Crystal	Functional	Remark	Calculated band gap of SnS2 [eV]	Calculated band gap of GeSe [eV]
bilayer with germanium selenide on top of tin disulfide	HSE06 with r2SCAN's spin-orbit shift	unreliable, as it has next to no gap	2.457	1.819